Calculated properties

crystal & case & method & remark & result \\
\hline
Si & Ptᵢ, charge 0, atom: Si with 4 Si at 2.31 to 2.52 Å and 1 Pt at 2.40 Å, 2.4 Å from the defect & HSE06 ΔSCF on r²SCAN geometries & such values missed their lab check; one k-point can split like atoms by about 0.3 eV; the frozen core may make Si's shifts 10 to 20% too large & Si 2p BE shift vs. pristine crystal 0.09 eV \\
crystalline Si(001) with a nitrided SiO₂ overlayer & Si atom (bonded to 4 O at 1.61 to 1.63 Å; bonded to the added O; 1.6 Å into the amorphous SiO2 from the interface) at an N dangling bond (backed by two Si) with O in place of the N (charge 0; 1.9 Å into the amorphous SiO2 from the interface) in a stack & HSE06 ΔSCF & atoms' shifts narrowly missed their lab check; one small model of the interface; the frozen core made Si's shifts 12% too large in test molecules & Si 2p chemical shift relative to the same atom in the absence of the defect 0.43 eV \\
SiO₂ on the {0001} faces of 4H-SiC (structural model 3) & Si atom (bonded to 4 O at 1.61 to 1.63 Å; 5.3 Å into the amorphous SiO2 from the interface at the C face (000-1) of 4H-SiC) in a stack & PBEsol ΔSCF on HSE06 geometries & atoms' shifts narrowly missed their lab check; one small model of the interface; the frozen core made Si's shifts 12% too large in test molecules; includes this model's interface dipole & Si 2p core-level shift with respect to the mean binding energy in the 4H-SiC interior 2.79 eV; initial-state Si 2p CLS relative to the 4H-SiC interior mean 1.19 eV; total minus initial-state Si 2p core-level shift (both relative to the mean line inside the 4H-SiC) 1.60 eV \\
HfO₂/SiO₂/(001) Si heterostructure & Si atom (bonded to 1 H at 1.53 Å, 1 O at 1.70 Å and 3 Si at 2.43 to 2.53 Å; bonded to the added H; 0.2 Å into the Si from the Si/SiO2 interface at the channel's upper face) at interstitial H (charge -1; 0.9 Å into the amorphous SiO2 from the Si/SiO2 interface at the channel's upper face) in a stack & HSE06 ΔSCF & atoms' shifts narrowly missed their lab check; one small model of the interface; the frozen core made Si's shifts 12% too large in test molecules & Si 2p chemical shift relative to the same atom in the absence of the defect -0.75 eV \\
Si₄O₅N₂/Si(001) stack & Si atom (bonded to 1 O at 1.61 Å, 1 N at 2.02 Å and 2 Si at 2.39 to 2.54 Å; 3.9 Å from the defect's centre; 0.5 Å into the amorphous Si4O5N2 from the interface) at a Si vacancy (charge 0; 1.8 Å into the Si from the interface) in a stack & HSE06 ΔSCF & atoms' shifts narrowly missed their lab check; one small model of the interface; atoms move off their sites; the frozen core made Si's shifts 12% too large in test molecules; includes this model's interface dipole & Si 2p CLS vs. the average BE inside defect-free Si 2.57 eV \\